DFT results

| Formula | System | Theory | Remark | Result |
|---|---|---|---|---|
| hydrogen transfer from adsorbed CH₃CCH₂ to the N-terminated ε-TaN(101̄1) surface to form adsorbed CH₂CCH₂ | - | harmonic transition-state theory on r2SCAN+rVV10//rev-vdW-DF2 | the same calculation in rev-vdW-DF2 missed its lab check on barriers | log10(k1/s⁻¹), forward step, T = 200 °C 10.0; log10(k1/s⁻¹), forward step, T = 300 °C 10.5; log10(k1/s⁻¹), forward step, T = 400 °C 10.9; log10 kb (s⁻¹ per site, unit coverages) at 300 °C 2.4 |
| surface reaction Al(N(CH₃)₂)Cl₂(ads) → Al(N(CH₃)₂)Cl(ads) + Cl(ads) on Al-terminated γ-TiAl(110) | - | harmonic transition-state theory on rev-vdW-DF2 | this method missed its lab check on barriers | log10(k1/s⁻¹), forward step, T = 200 °C 10.1; log10(k1/s⁻¹), forward step, T = 300 °C 10.6; log10(k1/s⁻¹), forward step, T = 400 °C 10.9; log10 kb (s⁻¹ per site, unit coverages) at 300 °C 11.7; log10 of the reaction probability per gas-surface collision at 300 °C 0.0 |
| reaction CH₃C(CH₃)NC(CH₃)NC(CH₂)CH₂* + O* → CH₃C(CH₂)NC(CH₃)NC(CH₂)CH₂* + OH* on the Cu(111) surface | - | harmonic transition-state theory on RPBE//rev-vdW-DF2 | - | log10 of the forward rate constant in s⁻¹ at 200 °C, per site at unit coverages 6.9; log10 of the forward rate constant in s⁻¹ at 300 °C, per site at unit coverages 7.7; log10 of the forward rate constant in s⁻¹ at 400 °C, per site at unit coverages 8.3; log10 kb (s⁻¹ per site, unit coverages) at 300 °C 8.2 |
| the reaction CH3C(O)2CHC(CH2)O* → CH3C(O)2CHC(CH)O* + H* on Ru(10-15) | - | harmonic transition-state theory on rev-vdW-DF2 | this method missed its lab check on barriers | log10(k1/s⁻¹), forward step, T = 200 °C 3.3; log10(k1/s⁻¹), forward step, T = 300 °C 5.1; log10(k1/s⁻¹), forward step, T = 400 °C 6.4; log10 kb (s⁻¹ per site, unit coverages) at 300 °C 7.1 |
| the reaction CH2C(O)CC(CH)O* → CH2C(O)CC(C)O* + H* on Mo(110) | - | harmonic transition-state theory on rev-vdW-DF2 | this method missed its lab check on barriers | log10(k1/s⁻¹), forward step, T = 200 °C 5.1; log10(k1/s⁻¹), forward step, T = 300 °C 6.4; log10(k1/s⁻¹), forward step, T = 400 °C 7.3; log10 kb (s⁻¹ per site, unit coverages) at 300 °C 2.7 |
| the reaction cyclo[CH2CH2CH2CHCH]* → cyclo[CH2CH2CHCHCH]* + H* on Ni/Si-terminated NiSi(111) | - | harmonic transition-state theory on r2SCAN+rVV10//rev-vdW-DF2 | the same calculation in rev-vdW-DF2 missed its lab check on barriers | log10(k1/s⁻¹), forward step, T = 200 °C 1.9; log10(k1/s⁻¹), forward step, T = 300 °C 3.9; log10(k1/s⁻¹), forward step, T = 400 °C 5.4; log10 kb (s⁻¹ per site, unit coverages) at 300 °C -3.4; log10 of the reaction probability per gas-surface collision at 300 °C 0.0 |
| *TiF₄ + *AlI₂ → *AlFI₂ + *TiF₃ on Al-terminated Al₃Ti(110) | - | harmonic transition-state theory on rev-vdW-DF2 | this method missed its lab check on barriers | log10 of the forward rate constant in s⁻¹ at 200 °C, per site at unit coverages 6.2; log10 of the forward rate constant in s⁻¹ at 300 °C, per site at unit coverages 7.4; log10 of the forward rate constant in s⁻¹ at 400 °C, per site at unit coverages 8.2; log10 kb (s⁻¹ per site, unit coverages) at 300 °C 11.4 |
| reaction Al(EtCp)I2* → AlI2* + (EtCp)* on Al/Co-terminated CoAl(110) | - | harmonic transition-state theory on r2SCAN+rVV10//rev-vdW-DF2 | the same calculation in rev-vdW-DF2 missed its lab check on barriers; a bond is so stretched that an adsorbate may be little more than its pieces; the energy of spin polarization is rev-vdW-DF2's; the program warned about an electronic state; the barrier may be far too high, as the path may not begin at the reactant's lowest pose; the slab's lower magnetic state isn't used | log10(k1/s⁻¹), forward step, T = 200 °C -4.0; log10(k1/s⁻¹), forward step, T = 300 °C -0.9; log10(k1/s⁻¹), forward step, T = 400 °C 1.4; log10 kb (s⁻¹ per site, unit coverages) at 300 °C 0.9 |
| the reaction N2H4* + Cl* → NH2NH* + HCl* on Rh(111) precovered with 4.0 Cl per nm² | 1.01 nm² cell | harmonic transition-state theory on rev-vdW-DF2 | this method missed its lab check on clean surfaces' barriers | log10 of the forward rate constant in s⁻¹ at 200 °C, per site at unit coverages 1.5; log10 of the forward rate constant in s⁻¹ at 300 °C, per site at unit coverages 3.7; log10 of the forward rate constant in s⁻¹ at 400 °C, per site at unit coverages 5.3 |
| dissociation of adsorbed OH into adsorbed H and O on Al-terminated θ-CuAl₂(001) | - | harmonic transition-state theory on optB88-vdW//rev-vdW-DF2 | the same calculation in rev-vdW-DF2 missed its lab check on barriers | log10(k1/s⁻¹), forward step, T = 200 °C 7.1; log10(k1/s⁻¹), forward step, T = 300 °C 8.1; log10(k1/s⁻¹), forward step, T = 400 °C 8.8; log10 kb (s⁻¹ per site, unit coverages) at 300 °C -0.4 |
| reaction Al(CH3CH(CH2)CH3)(N(CH3)2)* → Al(CH3CH(CH2)CH3)* + N(CH3)2* on Al/Sc-terminated Al3Sc(111) | - | harmonic transition-state theory on optB88-vdW//rev-vdW-DF2 | the same calculation in rev-vdW-DF2 missed its lab check on barriers | log10(k1/s⁻¹), forward step, T = 200 °C 5.8; log10(k1/s⁻¹), forward step, T = 300 °C 7.1; log10(k1/s⁻¹), forward step, T = 400 °C 8.0; log10 kb (s⁻¹ per site, unit coverages) at 300 °C 10.3 |
| reaction C2* → 2 C* on Si-terminated tetragonal MoSi2(112) | - | harmonic transition-state theory on RPBE//rev-vdW-DF2 | the surface itself rearranges; a much lower path may exist | log10(k1/s⁻¹), forward step, T = 200 °C -8.5; log10(k1/s⁻¹), forward step, T = 300 °C -4.7; log10(k1/s⁻¹), forward step, T = 400 °C -2.0; log10 kb (s⁻¹ per site, unit coverages) at 300 °C 0.4 |
| SiH₂OH* dissociation to SiHOH* + H* over the Ru/Si-terminated CsCl-type RuSi(110) slab | - | harmonic transition-state theory on optB88-vdW//rev-vdW-DF2 | the same calculation in rev-vdW-DF2 missed its lab check on barriers | log10(k1/s⁻¹), forward step, T = 200 °C 8.5; log10(k1/s⁻¹), forward step, T = 300 °C 9.4; log10(k1/s⁻¹), forward step, T = 400 °C 10.1; log10 kb (s⁻¹ per site, unit coverages) at 300 °C 11.2 |
| the reaction SiBrN(CH3)2* → SiN(CH3)2* + Br* on Si-terminated C54-TiSi2(111) | - | harmonic transition-state theory on optB88-vdW//rev-vdW-DF2 | the same calculation in rev-vdW-DF2 missed its lab check on barriers | log10(k1/s⁻¹), forward step, T = 200 °C 8.8; log10(k1/s⁻¹), forward step, T = 300 °C 9.7; log10(k1/s⁻¹), forward step, T = 400 °C 10.3; log10 kb (s⁻¹ per site, unit coverages) at 300 °C 11.0 |
| the reaction Co(iPr-amd)* → Co(CH3CH(CH2)NC(CH3)NCH(CH3)CH3)* + H* on Co/Si-terminated CoSi(100) | iPr-amd: N,N'-diisopropylacetamidinate | harmonic transition-state theory on RPBE//rev-vdW-DF2 | - | log10(k1/s⁻¹), forward step, T = 200 °C 2.9; log10(k1/s⁻¹), forward step, T = 300 °C 4.8; log10(k1/s⁻¹), forward step, T = 400 °C 6.1; log10 kb (s⁻¹ per site, unit coverages) at 300 °C 4.7 |
| reaction MoCp2* → Mo(Cp)* + (Cp)* on Si-terminated Mo3Si(110) | - | harmonic transition-state theory on RPBE//rev-vdW-DF2 | - | log10(k1/s⁻¹), forward step, T = 200 °C 13.0; log10(k1/s⁻¹), forward step, T = 300 °C 13.1; log10(k1/s⁻¹), forward step, T = 400 °C 13.1; log10 kb (s⁻¹ per site, unit coverages) at 300 °C -0.4 |
| reaction cyclo[CCCHCHCH]* → CHCHCHCC* on Mo/N-terminated β-Mo2N(001) | - | harmonic transition-state theory on rev-vdW-DF2 | this method missed its lab check on barriers | log10(k1/s⁻¹), forward step, T = 200 °C 0.4; log10(k1/s⁻¹), forward step, T = 300 °C 2.7; log10(k1/s⁻¹), forward step, T = 400 °C 4.3; log10(k_rev/s⁻¹) at 300 °C 2.1 |
| H-elimination step cyclo[CH(CH₃)CH₂CH₂CH₂CH₂]* → cyclo[C(CH₃)CH₂CH₂CH₂CH₂]* + H* on an Ir(111) slab | - | harmonic transition-state theory on RPBE//rev-vdW-DF2 | the reactant is unbound in this method, so this means little | log10(k1/s⁻¹), forward step, T = 200 °C 1.1; log10(k1/s⁻¹), forward step, T = 300 °C 3.1; log10(k1/s⁻¹), forward step, T = 400 °C 4.5 |
| Al(C₂H₅)₂F* dissociation to Al(C₂H₅)₂* + F* on the NiAl(110) surface exposing both Al and Ni | - | harmonic transition-state theory on rev-vdW-DF2 | this method missed its lab check on barriers | log10(k1/s⁻¹), forward step, T = 200 °C 7.9; log10(k1/s⁻¹), forward step, T = 300 °C 8.8; log10(k1/s⁻¹), forward step, T = 400 °C 9.5; log10 kb (s⁻¹ per site, unit coverages) at 300 °C 12.7; log10 of the reaction probability per gas-surface collision at 300 °C 0.0 |
| step in which adsorbed AlH₃ and adsorbed RhCl₃ react to give adsorbed AlH₃Cl and adsorbed RhCl₂ on Al/Rh-terminated RhAl(110) | - | harmonic transition-state theory on rev-vdW-DF2 | this method missed its lab check on barriers; no saddle, as the path falls straight to the products | log10 of the forward rate constant in s⁻¹ at 200 °C, per site at unit coverages 13.0; log10 of the forward rate constant in s⁻¹ at 300 °C, per site at unit coverages 13.1; log10 of the forward rate constant in s⁻¹ at 400 °C, per site at unit coverages 13.1; log10 kb (s⁻¹ per site, unit coverages) at 300 °C 4.1 |
| CH₃CH₂CH₂C* dissociation to CH₃CH₂CHC* + H* on the IrAl(110) surface exposing both Al and Ir | - | harmonic transition-state theory on r2SCAN+rVV10//rev-vdW-DF2 | the same calculation in rev-vdW-DF2 missed its lab check on barriers | log10(k1/s⁻¹), forward step, T = 200 °C 6.6; log10(k1/s⁻¹), forward step, T = 300 °C 7.7; log10(k1/s⁻¹), forward step, T = 400 °C 8.4; log10 kb (s⁻¹ per site, unit coverages) at 300 °C 4.7 |
| the reaction Co(C2H4)* → Co* + C2H4* on Co(0001) | - | harmonic transition-state theory on RPBE//rev-vdW-DF2 | the saddle has no imaginary mode on a rigid slab | log10(k1/s⁻¹), forward step, T = 200 °C 3.6; log10(k1/s⁻¹), forward step, T = 300 °C 5.0; log10(k1/s⁻¹), forward step, T = 400 °C 5.9; log10 kb (s⁻¹ per site, unit coverages) at 300 °C 10.1 |
| the reaction Ti(CH3)(NH)Cl3* + H* → Ti(NH)Cl3* + CH4* on N/Ti-terminated TiN(100) | - | harmonic transition-state theory on RPBE//rev-vdW-DF2 | - | log10 of the forward rate constant in s⁻¹ at 200 °C, per site at unit coverages 0.0; log10 of the forward rate constant in s⁻¹ at 300 °C, per site at unit coverages 2.1; log10 of the forward rate constant in s⁻¹ at 400 °C, per site at unit coverages 3.5; log10 kb (s⁻¹ per site, unit coverages) at 300 °C -11.5 |
| reaction Co(CH3CH(CH3)NCHCNCH(CH3)CH3)(iPr-dad)* → Co(iPr-dad)* + CH3CH(CH3)NCHCNCH(CH3)CH3* on Si-terminated CoSi2(111) | iPr-dad: 1,4-diisopropyl-1,4-diazabutadiene | harmonic transition-state theory on optB88-vdW//rev-vdW-DF2 | the same calculation in rev-vdW-DF2 missed its lab check on barriers; close to its periodic image, so may depend on the cell's size; the barrier may be too low, as DFT didn't follow the whole path; the barrier may be far too high, as the path may not begin at the reactant's lowest pose; DFT didn't follow the whole path | log10(k1/s⁻¹), forward step, T = 200 °C 4.8; log10(k1/s⁻¹), forward step, T = 300 °C 6.2; log10(k1/s⁻¹), forward step, T = 400 °C 7.1 |